Simulation summary

Calculations on NbRu₇ (Cmm2, No. 35) with DFT-HSE06 yield a density of states within about 0.2 eV of the Fermi level of 0.646 states/eV per atom.

With WC, we obtain for PdNi₂Al (P4/mmm, No. 123) (at 2.5 GPa) a density of states within about 0.2 eV of the Fermi level of 0.879 states/eV per atom, a mean Fermi velocity of 2.605 10⁵ m/s, a spin polarisation near the Fermi level of -43.85 % and a largest spin moment on one atom of 0.301 μB.

Calculations on SrMn2C2 (I4/mmm) with optB88-vdW (remark: doubtful: it relaxed to a cell whose proportions differ from the given one's by over 8%) yield a density of states within about 0.2 eV of the Fermi level of 0.685 states/eV per atom, a spin polarisation near the Fermi level of -20.31 % and a largest spin moment on one atom of 0.943 μB.

Calculations on Hf₄NiZn (Cmmm, No. 65) (on the lattice of Hf4PdZn) with AM05 yield a density of states within about 0.2 eV of the Fermi level of 0.572 states/eV per atom.

Calculations on ScTi₅ (P6̄2m, No. 189) with TM yield a density of states within about 0.2 eV of the Fermi level of 0.957 states/eV per atom.

Calculations on ε1-Cu₃Ge (Pmmn, No. 59) (+3% biaxial strain in the (010) plane, other dimensions held) with DFT-PBEsol yield a density of states within about 0.2 eV of the Fermi level of 0.293 states/eV per atom, an energy relative to the unstrained cell of 20.21 meV/atom and a mean in-plane stress, positive in tension of 8.162 GPa.

With DFT-r2SCAN, we obtain for La₂PtAu (Amm2, No. 38) a density of states within about 0.2 eV of the Fermi level of 0.806 states/eV per atom, a mean Fermi velocity of 4.718 10⁵ m/s, a Drude plasma energy (mean over directions) of 4.785 eV and a resistivity times mean free path, ρλ (mean over directions) of 12.07 10⁻¹⁶ Ω m².

With DFT (LDA), we obtain for Fe₇Pt (Im3̄m, No. 229) a density of states within about 0.2 eV of the Fermi level of 1.092 states/eV per atom, a spin polarisation near the Fermi level of 6.56 % and a largest spin moment on one atom of 2.347 μB.